First-principles data

| Crystal | Space group | Theory | Lowest zone-center optical phonon frequency (MLIP, imaginary shown as negative) [1/cm] | Maximum phonon frequency at Γ from a machine-learned interatomic potential (no NAC) [1/cm] | Lowest phonon frequency at cell-doubling wavevectors from a machine-learning potential (negative if imaginary) [1/cm] | Wavenumber of the largest imaginary mode from a machine-learned force field (written as negative, 0 if absent) [1/cm] | Upper limit of the phonon spectrum predicted by an ML potential [1/cm] |
|---|---|---|---|---|---|---|---|
| AgSbS2 | C2/c | a learned potential, harmonic, on a structure that the potential relaxed and DFT didn't | 39 | 309 | -57 | -57 | 344 |